DFT results

compound	symmetry	functional	remark	energy of mixing from SiS2 and SiO2 in the I-42d structure [meV/atom]
Si2SO3	C2	AM05	doubtful: it includes the strain energy of another functional's geometry	62.96